MACE-MPA-0 (machine-learned potential) predicts that TiAgS2 (C2/m) has a shear modulus (Hill average) of 26.60 GPa, a Young's modulus (Hill average) of 68.60 GPa, a highest zone-centre vibration of the computed cell of 357.3 cm⁻¹, a Poisson's ratio (Hill average) of 0.289, a longitudinal speed of sound in a polycrystal of 4.376 km/s and a transverse speed of sound in a polycrystal of 2.382 km/s.

GFN1-xTB (tight binding) gives Al4GaAs5 (Cm) a shear modulus (Hill average) of 28.28 GPa, a Young's modulus (Hill average) of 74.03 GPa, a Poisson's ratio (Hill average) of 0.309, a Vickers hardness (empirical estimate) of 4.270 GPa, a longitudinal speed of sound in a polycrystal of 4.970 km/s and a transverse speed of sound in a polycrystal of 2.613 km/s.

PET-OMat-S (machine-learned potential) predicts that Re3W (P4/mmm) has a shear modulus (Hill average) of 78.88 GPa, a Young's modulus (Hill average) of 219.2 GPa, an elastic constant C11 of 482.6 GPa, an elastic constant C12 of 192.0 GPa, an elastic constant C13 of 310.2 GPa and an elastic constant C33 of 377.6 GPa.

PET-MAD-S 1.6 (machine-learned potential) predicts that Hg4CsAs3 (P4/mmm) has a shear modulus (Hill average) of 9.50 GPa, a Young's modulus (Hill average) of 25.15 GPa, an elastic constant C11 of 45.42 GPa, an elastic constant C12 of 17.11 GPa, an elastic constant C13 of 17.69 GPa and an elastic constant C33 of 26.20 GPa.

GFN1-xTB (tight binding) gives GeSi3 (P2/m) a shear modulus (Hill average) of 42.51 GPa, a Young's modulus (Hill average) of 108.7 GPa, a Poisson's ratio (Hill average) of 0.278, a Vickers hardness (empirical estimate) of 6.419 GPa, a longitudinal speed of sound in a polycrystal of 6.917 km/s and a transverse speed of sound in a polycrystal of 3.834 km/s.

PET-OMAD-S (machine-learned potential) gives PbMgSSe (R3m) a shear modulus (Hill average) of 30.88 GPa, a Young's modulus (Hill average) of 78.80 GPa, an elastic constant C11 of 92.82 GPa, an elastic constant C12 of 36.61 GPa, an elastic constant C13 of 42.48 GPa and an elastic constant C33 of 99.48 GPa.

PET-OMAD-S (machine-learned potential) gives Cu3AuSb4 (P2/m) a shear modulus (Hill average) of 26.58 GPa and a Young's modulus (Hill average) of 72.58 GPa.

PET-OMat-S (machine-learned potential) gives Ni3PdPt2Fe2 (Pmm2) a shear modulus (Hill average) of 88.11 GPa and a Young's modulus (Hill average) of 210.3 GPa.

Experiment gives NbLiO3 (R3c) a shear modulus of 68 GPa, a Young's modulus of 170 GPa, a C11 of 201.56 GPa (single crystal, constant electric field, ultrasonic), a C12 of 53 GPa (single crystal), a C13 of 75 GPa (single crystal, constant field) and a C33 of 245 GPa (single crystal). PET-OMat-S (machine-learned potential) gives ferroelectric NbLiO3 a shear modulus (Hill average) of 54.85 GPa, a Young's modulus (Hill average) of 140.2 GPa, an elastic constant C11 of 182.9 GPa, an elastic constant C12 of 59.09 GPa, an elastic constant C13 of 64.65 GPa and an elastic constant C33 of 209.2 GPa.

PET-OMat-S (machine-learned potential) predicts that VPbNAs (P3m1) has a shear modulus (Hill average) of 9.54 GPa, a Young's modulus (Hill average) of 27.50 GPa, an elastic constant C11 of 150.2 GPa, an elastic constant C12 of 108.6 GPa, an elastic constant C13 of 39.16 GPa and an elastic constant C33 of 91.53 GPa.

MACE-MPA-0 (machine-learned potential) gives Pb2GeSiO8 (Pm) a shear modulus (Hill average) of 74.74 GPa, a Young's modulus (Hill average) of 192.9 GPa, a Poisson's ratio (Hill average) of 0.291, a longitudinal speed of sound in a polycrystal of 5.761 km/s, a transverse speed of sound in a polycrystal of 3.130 km/s and an elastic Debye temperature of 458.4 K.

SevenNet-0 (machine-learned potential) predicts that In2Al2As3Bi (R3m) has a shear modulus (Hill average) of 15.73 GPa, a Young's modulus (Hill average) of 42.43 GPa, an elastic constant C11 of 66.22 GPa, an elastic constant C12 of 33.35 GPa, an elastic constant C13 of 36.54 GPa and an elastic constant C33 of 76.92 GPa.